First-principles data

## TaIrRhZn (I-4m2)
r2SCAN results
V/N: 14.7 Å³/atom

## LaAuIn3 (I4mm)
vdW-DF3-opt1 results
density of states within about 0.4 eV of the Fermi energy: 0.332 states/eV per atom